Within r2SCAN+D3(BJ), HfZrTiS6 (Cm) (+2.4% uniaxial strain along [010], other dimensions held) is found to have a lowest zone-centre optic mode frequency (negative when imaginary) of -32.11 1/cm.